Calculated properties

InMe3 adsorbed on hydroxylated hexagonal La2O3(0001), with 10.0 OH per nm², coverage 0.83 per nm², intact
functional: r2SCAN+rVV10
remark: one of several forms of this termination; the surface is metastable, as it has a lower form; a bond of the surface opens
shortest In_ads–O_surf bond distance: 2.21 Å
largest change in In–C bond distance upon adsorption: 0.033 Å

InEt3 adsorbed on α-cristobalite SiO2(101) with 4.9 single silanols per nm², coverage 0.61 per nm², intact
functional: r2SCAN+rVV10
shortest In_ads–O_surf bond distance: 2.40 Å
largest change in In–C bond distance upon adsorption: 0.026 Å

hydroxylated anatase TiO₂(001) (4.7 terminal OH per nm²) with adsorbed InCl₃, coverage 0.78 per nm², intact
functional: r2SCAN+rVV10
remark: the real surface's reconstruction is left out
shortest In_ads–O_surf bond distance: 2.13 Å
shortest O-H···Cl hydrogen bond length, from surface H to acceptor Cl: 2.28 Å
largest change in In–Cl bond distance upon adsorption: 0.052 Å

In(acac)3 adsorbed on bare wurtzite ZnO(10-10), coverage 0.54 per nm², intact
functional: r2SCAN+rVV10
remark: partly dissociated, with a bond stretched by over 18%
shortest In_ads–O_surf bond distance: 2.14 Å
shortest O_ads–Zn_surf bond distance: 2.00 Å
largest change in In–O bond distance upon adsorption: 1.854 Å
largest change in C–O bond distance upon adsorption: 0.041 Å
largest change in d(C–C) from the free to the adsorbed molecule: -0.023 Å

InMe3 adsorbed on bare α-MoO3(010), coverage 0.77 per nm², intact
functional: r2SCAN+rVV10
remark: the gap nearly closes, so it's sensitive to the cell and method; at best metastable, as a reacted form is lower in r2SCAN+rVV10
shortest In_ads–O_surf bond distance: 2.38 Å
largest change in In–C bond distance upon adsorption: 0.030 Å

InEt3 adsorbed on hydroxylated β-Ga2O3(010), with 5.8 terminal OH and 5.8 bridging OH per nm², coverage 0.73 per nm², intact
functional: r2SCAN+rVV10
shortest In_ads–O_surf bond distance: 2.35 Å
largest change in In–C bond distance upon adsorption: 0.037 Å

(3-dimethylaminopropyl)dimethylindium adsorbed on bare bixbyite In2O3(111), coverage 0.56 per nm², intact
functional: r2SCAN+rVV10
remark: partly dissociated, with a bond stretched by over 18%; electrons probably enter the slab's conduction band, so it's sensitive to the cell and method; a lower structure may have been missed
shortest In_ads–O_surf bond distance: 2.12 Å
shortest C_ads–O_surf bond distance: 1.44 Å
largest change in In–C bond distance upon adsorption: 1.520 Å
largest change in C–N bond distance upon adsorption: 0.016 Å
largest change in d(C–C) from the free to the adsorbed molecule: -0.011 Å

InMe3 adsorbed on Mo(110), with half a layer of O in threefold hollows (2×1), coverage 0.89 per nm², intact
functional: r2SCAN+rVV10
remark: at best metastable, as a reacted form is lower in r2SCAN+rVV10
shortest In_ads–O_surf bond distance: 2.40 Å
largest change in In–C bond distance upon adsorption: 0.051 Å
largest change in C–H bond distance upon adsorption: 0.024 Å

InI₃-adsorbed hydroxylated α-Al₂O₃ (0001) surface, 15.3 bridging OH groups/nm², coverage 0.73 per nm², intact
functional: r2SCAN+rVV10
shortest In_ads–O_surf bond distance: 2.30 Å
shortest O-H···I hydrogen bond length, from surface H to acceptor I: 2.47 Å
largest change in I–In bond distance upon adsorption: 0.201 Å